- PSe2 (No. 166): HSE06+D3(BJ) calculated band gap 0.00 eV
- RbNiO6I (No. 149): revTPSS volume 15.6 Å³/atom